Calculated properties

r2SCAN meta-GGA predicts that cubic ordered Ga0.25Al0.75As (space group P-43m, no. 215) has a compression modulus of 75 GPa. r2SCAN meta-GGA predicts that tetragonal La2Pt3ZnAl4 (space group P-4m2, no. 115) has a compression modulus of 114 GPa. r2SCAN meta-GGA gives tetragonal PdZnAl (space group I4mm, no. 107) a compression modulus of 141 GPa. r2SCAN meta-GGA gives FeSi-type OsSi (space group P213) a compression modulus of 224 GPa. r2SCAN meta-GGA gives tetragonal Sc5Si2As (space group I4/mcm, no. 140) a compression modulus of 89 GPa. r2SCAN meta-GGA gives tetragonal HfNi12Zn2Ga (space group P4/mmm, no. 123) a compression modulus of 196 GPa. r2SCAN meta-GGA predicts that rhombohedral Y8GeP3Se4 (space group R-3m, no. 166) has a compression modulus of 82 GPa. r2SCAN+rVV10 gives orthorhombic La5Zn2O2 (space group Ima2, no. 46) a compression modulus of 59 GPa. r2SCAN meta-GGA gives Ti6NiS2 (space group P-62m) a compression modulus of 156 GPa. r2SCAN meta-GGA predicts that tetragonal Sc2NpO6 (space group P42/mnm, no. 136) has a compression modulus of 169 GPa. r2SCAN meta-GGA gives rhombohedral YSc4Al2 (space group R-3m, no. 166) a compression modulus of 66 GPa. r2SCAN meta-GGA gives SrCaInN (space group Cmcm) a compression modulus of 43 GPa. r2SCAN meta-GGA predicts that YRhSbO (space group P4/nmm) has a compression modulus of 94 GPa. r2SCAN meta-GGA gives monoclinic ordered ScHf0.5Zr1.5N3 (space group C2/m, no. 12) a compression modulus of 250 GPa. r2SCAN meta-GGA predicts that tetragonal CsRh2As2 (space group I4/mmm, no. 139) has a compression modulus of 52 GPa. r2SCAN meta-GGA gives cubic NbIr7 (space group Fm-3m, no. 225) a compression modulus of 354 GPa. r2SCAN+rVV10 gives triclinic C11H11BrN2O2S (space group P-1, no. 2) a compression modulus of 12 GPa. r2SCAN+rVV10 gives monoclinic C12H10Co2O11S2 (space group C2/c, no. 15) a compression modulus of 41 GPa. r2SCAN+U predicts that LiCo2O4 (space group P2/m) has a compression modulus of 105 GPa. r2SCAN meta-GGA predicts that NaAs (space group P21/c) has a compression modulus of 28 GPa. r2SCAN meta-GGA predicts that cubic CaYPt4 (space group F-43m, no. 216) has a compression modulus of 164 GPa. r2SCAN meta-GGA predicts that triclinic Ag4TeSe2 (space group P1, no. 1) has a compression modulus of 40 GPa. r2SCAN+rVV10 predicts that orthorhombic Ba3In2As4 (space group Pnnm, no. 58) has a compression modulus of 40 GPa. r2SCAN+rVV10 predicts that triclinic C12H12Cl4N2O2Pu (space group P-1, no. 2) has a compression modulus of 18 GPa. r2SCAN meta-GGA predicts that Mg2CoN2 (space group C2/m) has a compression modulus of 104 GPa. r2SCAN meta-GGA gives hexagonal LuAuIn (space group P-62m, no. 189) a compression modulus of 99 GPa. r2SCAN+rVV10 predicts that monoclinic C4H3KN2O4 (space group C2/c, no. 15) has a compression modulus of 17 GPa. r2SCAN meta-GGA gives tetragonal ScMg14Zn (space group P4/mmm, no. 123) a compression modulus of 42 GPa. r2SCAN meta-GGA predicts that orthorhombic NH4LiBeF4 (space group Pna21, no. 33) has a compression modulus of 36 GPa. r2SCAN meta-GGA gives monoclinic Zr3CS3 (space group P21/m, no. 11) a compression modulus of 92 GPa. r2SCAN meta-GGA predicts that Sr2CuTaO6 (space group C2/m) has a compression modulus of 117 GPa. r2SCAN+rVV10 predicts that orthorhombic BaSnOTe (space group Pnma, no. 62) has a compression modulus of 36 GPa.